Cu3As0.25Fe0.75S4 [I-42m], random solid solution
functional: r²SCAN
mean As–S NN distance: 2.26 Å
mean Fe–S NN distance: 2.24 Å

La2Sn1.5Zr0.5O7 [Fd-3m], random solid solution
functional: r²SCAN
mean Sn–O NN distance: 2.08 Å
mean Zr–O NN distance: 2.11 Å

GaxAu1−xSb (x = 0.933) [F-43m], random solid solution
functional: r²SCAN+rVV10
remark: Its Au was calculated without spin, though such an ion may have a moment. In our three tests the state with spin was the lower, so these values may be a wrong state's
mean Ga–Sb NN distance: 2.64 Å
mean Au–Sb NN distance: 2.65 Å

LaSb1−xPx (x = 0.756) [Fm-3m], random solid solution
functional: r²SCAN+rVV10
mean La–Sb NN distance: 3.18 Å
mean La–P NN distance: 3.06 Å

GexHg1−xTe (x = 0.867) [R3m], random solid solution
functional: r²SCAN+rVV10
mean Ge–Te NN distance: 3.02 Å
mean Hg–Te NN distance: 3.10 Å

AlP1−xNx (x = 0.031) [F-43m], random solid solution
functional: r²SCAN
mean Al–P NN distance: 2.37 Å
mean Al–N NN distance: 2.00 Å

Ta0.25Ti0.75B2 [P6/mmm], random alloy
functional: r²SCAN
mean Ta–B NN distance: 2.40 Å
mean Ti–B NN distance: 2.38 Å

GexCr1−xTe (x = 0.933) [R3m], random solid solution
functional: r²SCAN+rVV10
mean Ge–Te NN distance: 3.00 Å
mean Cr–Te NN distance: 2.90 Å

Ga1.75Y0.25O3 [C2/m], random alloy
functional: r²SCAN
mean Ga–O NN distance: 1.95 Å
mean Y–O NN distance: 2.19 Å

AgInxGa1−xSe2 (x = 0.625) [I-42d], random solid solution
functional: r²SCAN+rVV10
mean In–Se NN distance: 2.59 Å
mean Ga–Se NN distance: 2.42 Å

MgxCr1−xS (x = 0.75) [Fm-3m], random solid solution
functional: r²SCAN
mean Mg–S NN distance: 2.60 Å
mean Cr–S NN distance: 2.57 Å

InxMo1−xN (x = 0.875) [P63mc], random solid solution
functional: r²SCAN
mean In–N NN distance: 2.18 Å
mean Mo–N NN distance: 2.02 Å

(VxFe1−x)2O3 (x = 0.75) [C2/c], random solid solution
functional: r²SCAN+U
mean V–O NN distance: 2.02 Å
mean Fe–O NN distance: 2.05 Å

Fe0.75Mo0.25 [Im-3m], random alloy
functional: r²SCAN
mean nearest-neighbour Fe–Fe distance: 2.52 Å
mean Fe–Mo NN distance: 2.57 Å
mean nearest-neighbour Mo–Mo distance: 2.58 Å

LaVxTi1−xO3 (x = 0.625) [P21/c], random solid solution
functional: r²SCAN+U
mean V–O NN distance: 2.05 Å
mean Ti–O NN distance: 1.98 Å

MoS0.5Te1.5 [P63/mmc], random alloy
functional: r²SCAN+rVV10
mean Mo–S NN distance: 2.42 Å
mean Mo–Te NN distance: 2.72 Å

ScxHf1−xAl3 (x = 0.5) [Pm-3m], random solid solution
functional: r²SCAN
mean Sc–Al NN distance: 2.88 Å
mean Hf–Al NN distance: 2.88 Å

AlxMo1−xP (x = 0.875) [F-43m], random solid solution
functional: r²SCAN
mean Al–P NN distance: 2.37 Å
mean Mo–P NN distance: 2.43 Å

FeTiO3 [R-3c], random solid solution
functional: r²SCAN+U
mean Fe–O NN distance: 2.14 Å
mean Ti–O NN distance: 2.00 Å

MnPt1−xIrx (x = 0.5) [P4/mmm], random solid solution
functional: r²SCAN
mean Mn–Pt NN distance: 2.69 Å
mean Mn–Ir NN distance: 2.68 Å
mean nearest-neighbour Pt–Pt distance: 2.79 Å
mean Pt–Ir NN distance: 2.79 Å
mean nearest-neighbour Ir–Ir distance: 2.76 Å

CrxNi1−xB (x = 0.75) [Cmcm], random solid solution
functional: r²SCAN
mean Cr–B NN distance: 2.18 Å
mean Ni–B NN distance: 2.17 Å

Ta0.25Mo0.75 [Im-3m], random alloy
functional: r²SCAN
mean nearest-neighbour Ta–Ta distance: 2.82 Å
mean Ta–Mo NN distance: 2.77 Å
mean nearest-neighbour Mo–Mo distance: 2.75 Å

Mo(Se1−xTex)2 (x = 0.3635) [R3m], random solid solution
functional: r²SCAN+rVV10
mean Mo–Se NN distance: 2.54 Å
mean Mo–Te NN distance: 2.71 Å

(ScxGd1−x)2O3 (x = 0.25) [Ia-3], random solid solution
functional: r²SCAN
mean Sc–O NN distance: 2.17 Å
mean Gd–O NN distance: 2.31 Å

Cu0.746Al0.254 [Fm-3m], random alloy
functional: r²SCAN
mean nearest-neighbour Cu–Cu distance: 2.58 Å
mean Cu–Al NN distance: 2.57 Å
mean nearest-neighbour Al–Al distance: 2.72 Å

BaMoxSn1−xO3 (x = 0.25) [Pm-3m], random solid solution
functional: r²SCAN+U
mean Mo–O NN distance: 2.05 Å
mean Sn–O NN distance: 2.06 Å

CdxZn1−xSnAs2 (x = 0.65) [I-42d], random solid solution
functional: r²SCAN+rVV10
mean Cd–As NN distance: 2.63 Å
mean Zn–As NN distance: 2.48 Å

MoxCr1−xSi2 (x = 0.119) [P6222], random solid solution
functional: r²SCAN
mean Mo–Si NN distance: 2.55 Å
mean Cr–Si NN distance: 2.50 Å

Lu0.25Gd1.75O3 [Ia-3], random alloy
functional: r²SCAN
mean Lu–O NN distance: 2.25 Å
mean Gd–O NN distance: 2.32 Å

BaxSr1−xCu2O2 (x = 0.875) [I41/amd], random solid solution
functional: r²SCAN
mean Ba–O NN distance: 2.79 Å
mean Sr–O NN distance: 2.63 Å

Cu2Zn0.75Mn0.25SiS4 [Pmn21], random alloy
functional: r²SCAN
mean Zn–S NN distance: 2.35 Å
mean Mn–S NN distance: 2.41 Å

ZrxMo1−xS2 (x = 0.857) [P-3m1], random solid solution
functional: r²SCAN+rVV10
mean Zr–S NN distance: 2.56 Å
mean Mo–S NN distance: 2.48 Å